When Li(110)/orthorhombic perovskite-structured LaScO3(010) is calculated with r²SCAN+rVV10, the metal–substrate distance is 0.76 angstrom. When Pd(111)/Zr-ended orthorhombic perovskite-structured SrZrO3(010) is calculated with r²SCAN+rVV10, the metal–substrate distance is 2.12 angstrom.